Computed values

[transition-state theory on PBE0-D3(BJ) on r2SCAN+rVV10 geometries] a-SnO₂, one H2O molecule (remark: not checked against measurements; a learned potential made the glass; may hold only below about 10^3 Pa; for the intact gas, which may also react with the glass; may be too low, as a cell with no path isn't counted; uncertain by an order of magnitude or more; a real film may be far more permeable; in some cells the barrier is only a lower bound for its path): log10 of the permeability in mol/(m s Pa) (dilute gas, 25 °C, median from one cell) = -63.5